Computed values

At the r2SCAN with HSE06's shift level, non-crystalline SiAlOxNy (Si:Al = 76:24, O:N = 57:43) (remark: a learned potential made the glass) shows a calculated Tauc bandgap E_g of 5.499 eV and an index of refraction at 633 nm of 1.774. According to r2SCAN with HSE06's shift, non-crystalline SiMgOxNy (Si:Mg = 91:9, O:N = 86:14) (remark: a learned potential made the glass) has a calculated Tauc bandgap E_g of 5.989 eV and an index of refraction at 633 nm of 1.544. According to r2SCAN with HSE06's shift, non-crystalline Ga₀.₁₉Sb₀.₂₄Se₀.₅S₀.₀₇ (remark: a learned potential made the glass; this method failed a lab check: Tauc gap, between like materials) has a calculated Tauc bandgap E_g of 1.315 eV. According to r2SCAN with HSE06's shift, non-crystalline Bi₀.₆₃Ti₀.₂₄Ge₀.₁₃O₁.₆₈₅ (remark: a learned potential made the glass) has a calculated Tauc bandgap E_g of 3.554 eV and an index of refraction at 633 nm of 2.298. According to r2SCAN with HSE06's shift, amorphous Hf58Al42 oxynitride with 7% N (remark: a learned potential made the glass) has a calculated Tauc bandgap E_g of 4.750 eV and an index of refraction at 633 nm of 1.999. At the r2SCAN with HSE06's shift level, amorphous La46Nb40Al14 oxide (remark: a learned potential made the glass) shows a calculated Tauc bandgap E_g of 4.553 eV and an index of refraction at 633 nm of 2.045. According to r2SCAN with HSE06's shift, non-crystalline La₀.₉Hf₀.₁O₁.₅₅ (remark: a learned potential made the glass) has a calculated Tauc bandgap E_g of 4.961 eV and an index of refraction at 633 nm of 2.091. At the r2SCAN with HSE06's shift level, amorphous Ge37Sb5Se58 (remark: a learned potential made the glass; this method failed a lab check: Tauc gap, between like materials) shows a calculated Tauc bandgap E_g of 1.288 eV. At the r2SCAN with HSE06's shift level, non-crystalline As₀.₃₈Se₀.₆₂ (remark: a learned potential made the glass; this method failed a lab check: Tauc gap, between like materials) shows a calculated Tauc bandgap E_g of 1.544 eV. According to r2SCAN with HSE06's shift, non-crystalline B₀.₅₆Si₀.₄₄O₁.₇₂ (remark: a learned potential made the glass) has a calculated Tauc bandgap E_g of 8.255 eV and an index of refraction at 633 nm of 1.471. According to r2SCAN with HSE06's shift, non-crystalline Ge₀.₄₅Sb₀.₁₈Se₀.₃₇ (remark: a learned potential made the glass; this method failed a lab check: Tauc gap, between like materials) has a calculated Tauc bandgap E_g of 0.499 eV. At the r2SCAN with HSE06's shift level, non-crystalline Al₀.₄₇Si₀.₂₄Y₀.₁₉Ti₀.₁O₁.₆₇ (remark: a learned potential made the glass) shows a calculated Tauc bandgap E_g of 4.811 eV and an index of refraction at 633 nm of 1.748. According to r2SCAN with HSE06's shift, a-Ge$_{35}$Sb$_{14}$Te$_{22}$Se$_{29}$ (remark: a learned potential made the glass; this method failed a lab check: Tauc gap, between like materials) has a calculated Tauc bandgap E_g of 0.639 eV. At the r2SCAN with HSE06's shift level, non-crystalline Ge₀.₃₆P₀.₁₃Te₀.₅₁ (remark: a learned potential made the glass; this method failed a lab check: Tauc gap, between like materials) shows a calculated Tauc bandgap E_g of 0.456 eV. According to r2SCAN with HSE06's shift, amorphous Hf86La14 oxide (remark: a learned potential made the glass) has a calculated Tauc bandgap E_g of 5.585 eV and an index of refraction at 633 nm of 2.074. According to r2SCAN with HSE06's shift, non-crystalline Ge₀.₀₉Te₀.₈₄S₀.₀₇ (remark: a learned potential made the glass; this method failed a lab check: Tauc gap, between like materials) has a calculated Tauc bandgap E_g of 0.523 eV.